Calculated properties

compound, space group, case, theory, remark, result, experiment
Zr3Ta2C5(100) surface, #166, t_film = 8.4 Å, PBE, -, ⟨d_NN⟩ 2.142 angstrom; film thickness t from the outermost nuclear positions 7.568 angstrom; shortest interatomic contact 2.014 angstrom, -
RbTi2CP, #99, -, r2SCAN, doubtful, stiffness matrix element C11 135.8 GPa; stiffness matrix element C12 65.07 GPa; stiffness matrix element C13 15.22 GPa; stiffness matrix element C33 60.23 GPa; stiffness matrix element C44 0.22 GPa, -
In4AlAsSb4, #8, "Cd_In defect (site 1 of 4), 1/12 substitution", PBEsol, -, energy of substitution 0.47 eV, -
In2GaAs3, I-4m2, "(100) surface, 4.2 Å film", PET-OMat-S (machine-learned potential), -, surface energy σ 0.38 J/m^2, -
Hf3ZrN4, Pm-3m, -, rev-vdW-DF2, -, DOS within ~0.4 eV of E_F 0.305 states/eV per atom, -
TaS2, -, "As_S defect in a sheet, in-plane ε_xx = ε_yy = +1%, 1/24 substitution", PBE, -, lattice constant a 3.373 angstrom; distance between the outermost atomic planes 3.412 angstrom; average of the 3 shortest interatomic distances from the doping site 2.635 angstrom; relative variation of the area per atom 0.000 %, -
Ga3AsSbP, #8, -, MACE-MPA-0+D3(BJ) (machine-learned potential), -, volume 23.8 Å³ per atom, -
epsilon-FeSi-type NiSi(001) surface, -, t_film = 11.3 Å, r2SCAN, doubtful: it includes the strain energy of another functional's geometry, surface energy σ 0.98 J/m^2, -
Al5Ga7C3, #1, -, PBEsol, doubtful: it includes the strain energy of another functional's geometry, mixing enthalpy with respect to R-3m Ga4C and R-3m Al4C -12.45 meV/atom, -
t-ZrO2(100) surface, -, t_film = 3.6 Å, HSE06@PBE, -, electron affinity χ 1.99 eV, ZrO2 (phase not stated): electron affinity = 2.4 eV
In2PSb, #160, "C_P defect, with 14.3% carbon", PBE, -, DOS within ~0.4 eV of E_F 0.140 states/eV per atom, -
HfTiGa4, #119, "Hf_Ga (q = 0) defect (next to 6 Ga, 2 Hf and 4 Ti), 24-atom supercell, referenced to the pure elements", PET-OMAD-S (machine-learned potential), -, defect formation enthalpy ΔH_f 0.96 eV, -